Calculated properties

compound; symmetry; theory; result
tetragonal La2Ni2Pd; P4/mbm, tetragonal; r²SCAN; "hyperbolic window width 0.00 eV; mean imaginary dielectric constant ε₂ due to interband transitions at wavelengths of 800 to 2500 nm 39"
tetragonal Ag3Zn; P4/mmm, tetragonal; r²SCAN; "volume-normalized absorption cross section of a small nanosphere in water (400–700 nm) 31 μm²/μm³; volume-normalized absorption cross section of a small nanosphere in water (700–1350 nm) 0.89 μm²/μm³"
tetragonal SrNiSi3; I4mm, tetragonal; r²SCAN; "Ni 3d PDOS per atom integrated over occupied states 8.9; occupied Ni 3d band center relative to the Fermi level -2.47 eV; Si 3p PDOS per atom integrated over occupied states 3.0; occupied Si 3p band center relative to the Fermi level -3.67 eV"
LuWO4; P2/c; r2SCAN+U; stiffness matrix element C46 3.7 GPa
triclinic YVSe4; P-1, triclinic; r2SCAN+rVV10; "hole effective mass along a direction 15° from [11−1] 1.4 m0; hole effective mass along a direction 21° from [1−1−1] 1.8 m0; hole effective mass along a direction 19° from [101] 2.2 m0"
La4SnBiSe2; P2/m; r2SCAN+rVV10; "ε_2^inter(0.5 eV) 2.1; ε_2^inter(0.75 eV) 3.7; ε_2^inter(1 eV) 7.4; ε_2^inter(1.25 eV) 9.3; ε_2^inter(1.5 eV) 9.0; ε_2^inter(2 eV) 8.2"
monoclinic Ca3CoMnO6; C2/c, monoclinic; r2SCAN+U; "Co 3d PDOS per atom integrated over occupied states 7.2; mean energy of the filled cobalt 3d states measured from the valence band edge -2.79 eV; Mn 3d PDOS per atom integrated over occupied states 4.8; mean energy of the filled manganese 3d states measured from the valence band edge -4.09 eV; O 2p PDOS per atom integrated over occupied states 5.2; mean energy of the filled oxygen 2p states measured from the valence band edge -2.60 eV"
monoclinic FrTiTe2; C2/c, monoclinic; r2SCAN+rVV10; "magnetic moment at the Ti site 0.89 μB; magnetic moment at the Te site -0.05 μB"
elpasolite-type K2LiFeF6; Fm-3m, cubic; r2SCAN+U; "first-neighbor distance r(Fe–F) 1.94 Å; first-neighbor distance r(Li–F) 2.05 Å; first-neighbor distance r(K–F) 2.82 Å"
Hf2WMn3; R-3m; r²SCAN; "volume-normalized absorption cross section of a small nanosphere in water (400–700 nm) 10 μm²/μm³; volume-normalized absorption cross section of a small nanosphere in water (700–1350 nm) 3.6 μm²/μm³"
trigonal Ba3SrTa2O9; P-3m1, trigonal; r²SCAN; "Pugh's ductility index (B/G) 1.81; longitudinal sound velocity v_L 5.13 km/s; v_t 2.89 km/s; mean sound velocity v_m 3.22 km/s; Debye temperature 384 K; lower limit of lattice thermal conductivity 0.98 W/mK"
tetragonal RhAu4; I4/m, tetragonal; r²SCAN; "ω_p 4.29 eV; RMS Fermi velocity 5.34 ×10⁵ m/s; λ × ρ_0 15.5 ×10⁻¹⁶ Ω m²; minimum plasma energy ħω_p 4.03 eV; maximum Drude plasma frequency 4.41 eV; ρλ product along the best axis 14.9 ×10⁻¹⁶ Ω m²"